Calculated properties

Compound, Space group, System, Functional, Calculated band gap [eV]
monoclinic Ba2Zn3CdO6, C2, -, HSE06, 2.67
orthorhombic HfZr3C2N2, Cmmm, -, HSE06, 0.00
orthorhombic FeBiO4, Cmmm, -, LDA+U, 0.00
trigonal Hf2TaSe4Te2, P3m1, +1% strain applied along the [1-100] axis, rVV10, 0.00
tetragonal Ag2HgSiSe4, I-42m, under +4.5% shear between [110] and [001], PBEsol, 0.00
InAlO3, R3m, at 12 GPa, HSE06, 4.31
cubic SnGe, F-43m, -, HSE06, 0.00
Ru3Zn, I4/mmm, -, HSE06, 0.00